DFT results

| Crystal | Space group | Case | Functional | Remark | Result |
|---|---|---|---|---|---|
| La2TiIr4Ge3 | P-4m2 | neutral vacancy on the Ge sublattice (4-fold site), 30-atom cell | HSE06 | doubtful: the average over energy may be far from the value at the Fermi level itself, and can even change the other way | density of states within about 0.4 eV of the Fermi energy 0.412 states/eV per atom |
| pentacopper silicide (Cu5Si) | Cm | - | PBEsol | - | density of states within about 0.4 eV of the Fermi energy 0.304 states/eV per atom |
| Hf6CN5 | P2/m | neutral vacancy on the N sublattice (site 1 of 3), 24-atom cell | r2SCAN+rVV10 | - | density of states within about 0.4 eV of the Fermi energy 0.285 states/eV per atom |
| LaPtAlSi2 | I4mm | neutral vacancy on the La sublattice, 45-atom cell | r²SCAN | - | density of states within about 0.4 eV of the Fermi energy 0.309 states/eV per atom |
| enargite-type Cu3SbS4 | - | Ge dopant on a S site (site 3 of 3), 1 in 16 | HSE06 | - | density of states within about 0.4 eV of the Fermi energy 0.119 states/eV per atom |
| V2WSi3Ge3 | C2 | - | r²SCAN | - | density of states within about 0.4 eV of the Fermi energy 0.410 states/eV per atom; ΔE_mix vs. C222 V2WSi6 and C222 V2WGe6 35.53 meV/atom |
| La2MnAuN | P4/mmm | Co dopant on a Mn site, 25% Co | optB88-vdW | doubtful | density of states within about 0.4 eV of the Fermi energy 0.885 states/eV per atom; spin polarisation near the Fermi level -15.18 %; total magnetic moment per cell 4.41 μB; highest spin magnetic moment among all atomic sites 2.494 μB |
| Ca2Rh3Al | R-3m | neutral Al-on-Ca antisite, 24-atom cell | AM05 | - | density of states within about 0.4 eV of the Fermi energy 0.673 states/eV per atom |
| Zr2AuAg | P4/mmm | neutral Zr vacancy, 32-atom cell | r²SCAN | - | density of states within about 0.4 eV of the Fermi energy 1.003 states/eV per atom |
| Ca2AgGa5 | P2_1/m | neutral vacancy on the Ag sublattice, 32-atom cell | HSE06 | - | density of states within about 0.4 eV of the Fermi energy 0.266 states/eV per atom |
| AgSb3 | R-3m | - | AM05 | - | density of states within about 0.4 eV of the Fermi energy 0.476 states/eV per atom |
| LuIr3B2 | P6/mmm | Sc dopant on a Lu site, 1 in 6 | HSE06 | - | density of states within about 0.4 eV of the Fermi energy 0.224 states/eV per atom |
| Zr2TaNbSe4Te4 | C2/m | - | rVV10 | - | density of states within about 0.4 eV of the Fermi energy 0.446 states/eV per atom; ΔE_mix vs. P-3m1 ZrTaSe2Te2 and P-3m1 ZrNbSe2Te2 -0.781 meV/atom |
| Cd4SnS4Se | R3m | neutral Cd vacancy (site 1 of 4), 30-atom cell | vdW-DF-cx | - | density of states within about 0.4 eV of the Fermi energy 0.160 states/eV per atom |
| Sc5Se4 | I4/m | Te dopant on a Se site, 1 in 12 | rev-vdW-DF2 | - | density of states within about 0.4 eV of the Fermi energy 0.864 states/eV per atom |
| beta-NbPt3 | - | Mn dopant on a Pt site (site 1 of 4), 8.33% Mn | LDA | - | density of states within about 0.4 eV of the Fermi energy 0.580 states/eV per atom; spin polarisation near the Fermi level -14.79 %; total magnetic moment per cell 3.232 μB; highest spin magnetic moment among all atomic sites 3.304 μB |
| La8IrPt5 | I-4 | - | vdW-DF-C09 | - | density of states within about 0.4 eV of the Fermi energy 0.881 states/eV per atom |
| YZr2Pt9 | P4/mmm | neutral vacancy on the Pt sublattice (site 1 of 4), 24-atom cell | r²SCAN | - | density of states within about 0.4 eV of the Fermi energy 0.343 states/eV per atom |
| La2Ir3CuAl4 | C222 | neutral native Al interstitial, 30-atom cell | PBEsol | - | density of states within about 0.4 eV of the Fermi energy 0.622 states/eV per atom |
| Sc2CuGa2 | P4/mbm | neutral vacancy on the Ga sublattice, 30-atom cell | SOGGA | - | density of states within about 0.4 eV of the Fermi energy 0.681 states/eV per atom |
| LaRhGe2 | Cmcm | neutral Rh vacancy, 32-atom cell | r2SCAN+rVV10 | - | density of states within about 0.4 eV of the Fermi energy 0.499 states/eV per atom |
| PdRhRu12 | P2/m | - | r²SCAN | - | density of states within about 0.4 eV of the Fermi energy 1.060 states/eV per atom; ΔE_mix vs. R-3m PdRu6 and R-3m RhRu6 8.234 meV/atom |
| Ca4MgAg5 | P4/mmm | Hf dopant on a Ca site (8-fold site), 1 in 16 | vdW-DF-C09 | - | density of states within about 0.4 eV of the Fermi energy 0.591 states/eV per atom |
| Ta4Nb2VC7 | R3m | Sn dopant on a Ta site (site 3 of 4), 25% Sn | PBEsol | - | density of states within about 0.4 eV of the Fermi energy 0.303 states/eV per atom |